Calculated properties

orthorhombic Zn6Mn in Cmmm was studied in PET-OMat-S (machine-learned potential), where its Debye temperature from elastic constants equals 322.5 K.